Calculated properties

GGA-PBEsol run on BaPdSi3 [I4mm], (100) surface, 8.7 Å film finished: surface energy = 0.9 J/m²
HISS+SOC run on AlAuNiZr [P-3m1], (10-10) facet, 7.4 Å slab finished: work function = 3.9 eV
GAM run on SnO [Pca21], copper at the tin position, substitution level 1/16 finished: net spin moment of the cell = 0.948 μB, largest spin moment on one atom = 0.460 μB
r²SCAN run on AgMg3Ba4 [P4/mmm], (110) facet, 5.9 Å slab finished: surface energy = 0.4 J/m²
GGA-PBEsol run on ZnCo3 [R-3m] finished: lattice constant a = 2.501 Å, lattice constant c = 24.30 Å, density = 9.169 g/cm³, mean distance to the nearest neighbour = 2.439 Å, shortest distance between two atoms = 2.419 Å
HISS run on Au4Pd2Ca [I4/mmm], cadmium at the gold position, substitution level 1/16 finished: density of states within about 0.4 eV of the Fermi level = 0.221 states/eV per atom
M06-2X run on Sb6S2Se3Te4 [P1] (remark: doubtful) finished: calculated widest gap near the Fermi level = 2.055 eV, calculated gap between filled and empty levels = 2.055 eV
r²SCAN run on Sn4CuCo [P4/mmm] finished: lattice constant a = 4.436 Å, lattice constant c = 6.267 Å
HSE run on In3Hf5 [Cmmm], neutral indium-site vacancy (next to 8 Hf and 4 In), In-rich limit, 32-atom supercell (remark: doubtful: it includes the strain energy of another functional's geometry) finished: formation energy = 2.2 eV
r²SCAN run on Hg3Cd3Se2Te4 [P1], bismuth at the tellurium position (4-fold site), substitution level 1/8 finished: substitution energy = 1.3 eV
HSE12s run on Al3Ga2As2Sb3 [R3m], (11-20) facet, 4.2 Å slab finished: calculated band gap = 2.1 eV
r²SCAN run on In2BaTe4 [P4/nbm], (101) facet, 10.9 Å slab finished: ionization energy = 5.4 eV
GFN1-xTB (tight binding) run on TiNb2Se6, chlorine at the selenium position (next to 1 Nb and 2 Ti) in a sheet, substitution level 1/18 finished: density of states within about 0.4 eV of the Fermi level = 0.951 states/eV per atom
HSE run on In2Au3PdCa2 [P3m1], strontium at the calcium position (14-fold site), substitution level 1/8 finished: density of states within about 0.4 eV of the Fermi level = 0.375 states/eV per atom
HISS run on Zn3BeSeTe3 [Cm], (010) facet, 6.2 Å slab finished: ionization energy = 6.3 eV
PET-OMat-S+D3(BJ) (machine-learned potential) run on Cu3Na3P2Se7S [P1] finished: energy of mixing from Na3Cu3P2S8 and Na3Cu3P2Se8 in the P1 structure = -2.290 meV/atom
rev-vdW-DF2 run on 1T-HfTe2 [P-3m1], 2D slab, layer count 3 finished: cleavage energy = 0.4 J/m²
HSE run on Sb2STe2, neutral sulfur-site vacancy (6-fold site) in a sheet, cell size N_atoms = 40 (remark: doubtful: the cells may differ in a second way, such as a distortion that only some of them made, so their differences needn't come from the stated change) finished: largest shift of a host atom = 1.031 Å
GGA-PBEsol run on Pt3Al [P4/mbm], Rh substituting for Pt (site 3 of 3), 1 in 24 finished: substitution energy = 0.3 eV
GGA-PBEsol run on InAl2BP4 [Amm2] finished: calculated band gap = 0.4 eV
r2SCAN+D3(BJ)-ATM run on TlCdCsCl6 [P312], (11-20) facet, 6.8 Å slab finished: electron affinity = 5.2 eV
r²SCAN run on CaNi4O8 [R-3m], N substituting for O (site 1 of 2), 1 in 16 finished: substitution energy = 3.2 eV
HSE run on CaC6 [P63/mmc], neutral calcium self-interstitial, Ca-rich limit, 42-atom supercell (remark: doubtful: it includes the strain energy of another functional's geometry) finished: formation energy = 0.8 eV
WC run on Ba4SeTe3 [Pmmm], neutral Ba vacancy (site 1 of 3), 32-atom cell, from the pure elements (remark: doubtful: it includes the strain energy of another functional's geometry) finished: formation energy = 6.6 eV